Simulation summary

[r2SCAN ΔSCF on r2SCAN+rVV10 geometries] bare Rh(111), surface Rh atom (bonded to 9 Rh, and to C of the adsorbate; level with the adsorbate-free surface's top heavy atom; one of 3 alike) beside reacted ZnMe2 (split into CH3Zn (on Rh) and CH3 (on Rh)), coverage 1.01 per nm² (remark: its lab check passed, but had no case like this; other products may be lower): binding energy E_b of the rhodium 3d5/2 level with respect to the Fermi energy after calibration to one experimental line = 306.96 eV, Rh 3d5/2 core-level shift with respect to the substrate line = -0.26 eV, initial-state contribution to the substrate-referenced rhodium 3d5/2 binding-energy shift = -0.32 eV, relaxation contribution to the Rh 3d5/2 chemical shift with respect to the substrate peak = 0.06 eV
[transition-state theory on HSE06-D3(BJ)//r2SCAN+rVV10] amorphous Al2O3 with 7.2 OH/nm², reaction OH* + CF3C2H4SH → C3H4F3S* + H2O, cell footprint 1.11 nm², gas pressure set to 10 Pa (remark: not checked against measurements; one patch of a glass that a learned potential made; the slab has a lower form): E_A (Arrhenius) for volatile product desorption at 250 °C = 0.73 eV, common logarithm of k_des in s⁻¹ for the volatile product at 250 °C = 8.6
[LAK] Zr5SiSb3 (No. 193), r2SCAN-relaxed structure: specific Sharvin conductance, (0001) plane = 0.332 ×10¹⁵ S/m², specific Sharvin conductance, (10-10) plane = 0.235 ×10¹⁵ S/m², specific Sharvin conductance, (11-20) plane = 0.235 ×10¹⁵ S/m², specific Sharvin conductance, (10-11) plane = 0.295 ×10¹⁵ S/m²
[harmonic transition-state theory on optB88-vdW//rev-vdW-DF2] the reaction Ti(N(CH3)2)2(NH2)(Cp)* → Ti(N(CH3)2)2Cp(NH)* + H* on N/Ti-terminated TiN(100) (remark: the same calculation in rev-vdW-DF2 missed its lab check on barriers): decadic logarithm of the forward rate coefficient in s⁻¹ at 200 °C = 1.7, decadic logarithm of the forward rate coefficient in s⁻¹ at 300 °C = 3.7, decadic logarithm of the forward rate coefficient in s⁻¹ at 400 °C = 5.0, log10 of the reverse reaction rate per site in s⁻¹ at unit coverages and 300 °C = 4.9
[r2SCAN on r2SCAN+rVV10 geometries] bare amorphous InGaZnO4 substrate, surface Zn atom (bonded to H and 3 O; 1.6 Å below the adsorbate-free surface's top heavy atom) beside intact adsorbed SiH3(NiPr2), adsorption density 0.86 nm⁻² (remark: one small patch, and a learned potential made the glass; partly dissociated, with a bond stretched by over 18%; at best metastable, as a reacted form is lower; a bond of the surface opens): Bader charge on Zn in the ground state = 1.18 e, Bader charge on Zn in the core-hole state, including the charge of the hole = 1.75 e
[DD-r2SCAN] α-quartz SiO2 (P3221), As on Si's site next to a vacancy of O, net spin 0 μB at charge +1 and 1 μB at charge 0, in a metastable form at charge +1 (remark: such values missed their lab check): E_em^vert (e⁻ capture, initial q = +1) = 2.03 eV, vertical optical ionization energy, electron to the conduction band, initial charge state 0 = 6.39 eV, vertical transition energy for radiative hole capture, initial charge state 0 = 4.19 eV, vertical optical transition energy for hole ionization at q = +1 = 8.56 eV
[r2SCAN on r2SCAN+rVV10 geometries] isolated slab with 6 metal-atom layers built from bulk P42/nmc Hf0.5Zr0.5O2 in the (110) orientation, planes indexed in a 3.6 × 3.6 × 5.2 Å lattice, alternating hafnium and zirconium planes, NH replacing oxygen at 2 site(s) per 26 Å² on each face (remark: not checked against measurements; it may have no barrier to the lower form; sensitive to the arrangement of H; only metastable): magnitude of the vacuum-level step across the film = 0.01 eV
[LAK on r2SCAN geometries] amorphous In-Ga-Zn oxide (In:Ga:Zn = 4:2:3), O atom (bonded to 1 In and 2 Ga at 1.86 to 2.17 Å), defect-free, quenched sample 2 (remark: such values missed their lab check; a learned potential made the glass): ¹⁷O QCC (C_Q) = 4.28 MHz
[DFT-r2SCAN] amorphous mixed oxide of indium, gallium and zinc in the atomic proportions 5:1:3, Ga atom (bonded to 4 O; 3.93 Å from the defect) at interstitial H (charge -1; as a hydroxyl; nearest metals Zn at 2.3 Å, Zn at 2.6 Å, Zn at 2.6 Å, In at 2.7 Å and Ga at 3.0 Å) (remark: not checked against measurements; a learned potential made the glass; it may ionize in a larger cell; metals trap two of the electrons, and in HSE06 such forms are almost never as stable as charge +1; without the cell's charged background, about 0.2 eV higher per unit of positive charge; with the core hole its sign may differ): initial-state Ga 1s core-level shift (CLS) from the mean Ga binding energy in the defect-free film = 0.24 eV, initial-state contribution to the Ga 1s binding energy shift, referenced to the same atom with no defect present = -0.13 eV
[PBE0-D3(BJ)//ωB97X-D3(BJ)] dissociative ionization of gaseous B(CO) by electron impact yielding B⁺ + CO + 2 e⁻ (remark: not checked against measurements): thermochemical threshold at 0 K = 10.27 eV
[rev-vdW-DF2] hydroxylated m-HfO2(-111) with 2.3 terminal and 2.3 bridging OH groups per nm², band of the antisymmetric C-H stretch of CH3 bonded to C (2 modes per cell) at the reacting site after the step O-H* + ZnEt2 → O-ZnEt* + C2H6, slab model with a cell area of 1.3 nm² (remark: the product may have lower forms): average length of the stretching bonds = 1.105 Å
[r2SCAN with HSE06 band edges] anatase TiO2, iron-for-titanium substitution (Fe_Ti) (remark: not converged with the cell's size; less sure for a partly filled d or f shell; a charge may not be stable; the host's gap is unsure; this method missed its lab check): E(-/2-) - E_VBM = 3.38 eV, E_CBM - E(-/2-) = 0.25 eV
[B2GP-PLYP-D3(BJ)//ωB97X-D3(BJ)] gas-phase dissociative electron attachment e⁻ + InCl2(OSiMe3) → InCl(OSiMe3)⁻ + Cl (remark: not checked against measurements): thermochemical threshold at 0 K = 0.44 eV
[DFT-r2SCAN] ZnO with 66.7% cation-site Mg doping in the layered-hexagonal (h-BN-type) phase, layers held planar, epitaxially strained to the (0001) plane of the wurtzite phase at +1% biaxial strain, single Mg32Zn16O48 SQS (remark: not checked against measurements): energy relative to the wurtzite film = 88.8 meV per formula unit
[r2SCAN ΔSCF] amorphous In-Ga mixed oxide with a molar In-to-Ga ratio of 2:1, O atom (of a hydroxyl; neighbours Ga at 1.83 Å (which has 4 O), In at 2.16 Å (6 O); H at 0.979 Å; 0.98 Å from the defect) at interstitial H (charge -1; as a hydroxyl; nearest metals Ga at 2.3 Å, In at 2.6 Å, Ga at 2.7 Å, In at 3.0 Å and Ga at 3.5 Å) (remark: a learned potential made the glass; it may ionize in a larger cell; metals trap two of the electrons, and in HSE06 such forms are almost never as stable as charge +1; includes a lasting rearrangement of the glass; without the cell's charged background, about 0.2 eV higher per unit of positive charge): O 1s XPS binding energy shift vs. the mean over O atoms in the defect-free film = 2.07 eV
[DFT-PBEsol] TiO2 in the rutile structure with Sc on 1 of the Ti sites and Cl on 1 of the O sites in 8 formula units, most stable arrangement identified, unstressed, Cm (No. 8), ideal rutile frame with a ≤ b, mechanically clamped monodomain at 0 K (remark: the same calculation in r2SCAN+rVV10 missed its lab check; the cell is polar, so this may be a frozen ferroelectric's response; undoped rutile TiO2 comes out much too soft): average static dielectric constant = 71.4, static k-value in the a direction = 82.4, static permittivity in the b direction = 72.2, static relative permittivity along the c axis = 59.7